{"formula": "vacancy-compensated Ca-doped Hf₀.₅Zr₀.₅O₂ in the antipolar Pbca structure, 3.12% Ca on cation sites, 1.56% V_O on O sites", "case": "epitaxially strained to the (111) plane of the polar phase at +1% biaxial strain, in its own lowest-energy orientation, single Zr₁₆Hf₁₅CaO₆₃ SQS", "xc": "HSE06 on r2SCAN+rVV10 geometries", "remark": "not checked against measurements", "calculated E_g (counting any defect levels) [eV]": 5.4}
{"formula": "gallium mononitride", "case": "interstitial oxygen, 1E20 defects/cc, defect charge -2, free-carrier scattering off", "xc": "r2SCAN + T-matrix and Boltzmann transport", "remark": "this method missed its lab check on dopants that give free carriers; the defect's scattering is probably a little low", "in-plane (⊥ c) lattice thermal conductivity at 300 K [W/(m K)]": 97.1, "phonon thermal conductivity parallel to the c-axis at T = 300 K [W/(m K)]": 97.0}
{"formula": "AlMe2(OiPr) adsorbed on β-Si3N4(0001) with 6.0 F and 6.0 NH per nm²", "case": "adsorbed as the whole molecule, 0.67 per square nanometre", "xc": "RPBE-D3//r2SCAN+rVV10", "remark": "not checked against measurements; counts from the monomer, though the vapour can be largely dimers; at best metastable, as a reacted form is lower in r2SCAN+rVV10", "adsorption energy (negative if bound) [eV]": -0.75}
{"formula": "aluminium nitride", "case": "molybdenum atom occupying an aluminum lattice site, charge +3, atom: Al with 4 N at 1.86 to 2.02 Å, 3.2 Å from the defect", "xc": "HSE06 ΔSCF on r2SCAN geometries", "remark": "such values missed their lab check, which had only other elements", "Al 2p core-level shift relative to the perfect crystal [eV]": 1.69}
{"formula": "single Rh adatom on Rh(111) with the in-plane lattice expanded by 1.5% in both directions", "xc": "PBEsol", "remark": "the same calculation in r2SCAN+rVV10 missed its lab check on metal adatoms; functionals disagree on its spin", "E_ad, free-atom reference (negative for exothermic adsorption) [eV]": -5.035}
{"formula": "monoclinic hafnium dioxide", "case": "hydrogen–carbon complex (Hᵢ–C_O), charge +1, at a 3-fold site of O, C1 symmetry, local vibrational mode: the highest of 3, mainly a stretch of C-H", "xc": "PBEsol at r2SCAN's lattice", "vibrational frequency in the harmonic approximation [1/cm]": 3012}
{"formula": "slab model of the orthorhombic Pbcn Hf₀.₅Zr₀.₅O₂ (110) surface (free-standing, 3 cation layers)", "case": "indexing cell: 5.0 × 5.7 × 5.2 Å, cation order: alternating Hf/Zr planes, adsorbates: none", "xc": "r2SCAN+rVV10", "remark": "this method missed its lab check", "(d_1,2 − d_bulk)/d_bulk for cation planes numbered from the surface (mean over both sides of the slab) [%]": -0.7}
{"formula": "dissociation of WOF₂ into WF₂ and O in the gas phase", "xc": "ωB97M-V//ωB97X-D3(BJ)", "remark": "not checked against measurements; a ground state's spin is unsure", "bond dissociation energy (BDE) at 0 K [eV]": 7.22}
{"formula": "amorphous form of Ga₂O₃", "case": "O atom (bonded to 3 Ga; 3.38 Å from the defect) at an O vacancy (charge 0; the missing O was bonded to 4 Ga; nearest metals Ga at 1.5 Å, Ga at 1.8 Å, Ga at 2.3 Å, Ga at 2.3 Å and Ga at 3.4 Å)", "xc": "HSE06 on r2SCAN geometries", "remark": "such values missed their lab check; a learned potential made the glass", "¹⁷O quadrupole coupling C_Q (eQV_zz/h) [MHz]": 5.81}
{"formula": "decomposition of chemisorbed or physisorbed AlH₂(CH₃) to surface-bound AlH(CH₃) and H on Al/Co-terminated CoAl(110)", "xc": "r2SCAN+rVV10//rev-vdW-DF2", "remark": "this method puts whole depositions too far uphill; the slab's lower magnetic state isn't used", "reaction energy for separately adsorbed reactants and products [eV]": -0.16}
{"formula": "hexagonal tungsten monocarbide", "sg": "P6̄m2", "case": "Cl randomly substituted for C, 11.8 defects per 100 lattice sites, i.e. 24% of the C sublattice", "xc": "PBEsol", "minimum Cl–Cl nearest-neighbor distance [angstrom]": 2.70, "closest Cl···C contact [angstrom]": 2.81, "closest Cl···W contact [angstrom]": 2.25, "minimum C–C nearest-neighbor distance [angstrom]": 2.74, "closest C···W contact [angstrom]": 2.03, "minimum W–W nearest-neighbor distance [angstrom]": 2.47}
{"formula": "In-Ga-Zn oxide (amorphous, 1:1:4 metal atomic ratio)", "case": "O atom (bonded to 1 In and 3 Zn at 1.98 to 2.05 Å), defect-free, melt-quenched sample 3", "xc": "r2SCAN", "remark": "such values missed their lab check; a learned potential made the glass", "¹⁷O quadrupole coupling C_Q (eQV_zz/h) [MHz]": 1.95, "quadrupole asymmetry parameter η": 0.49}